In2Ga3P4Sb (Cm) by evGW0@r²SCAN → theoretical band gap Eg 1.48 eV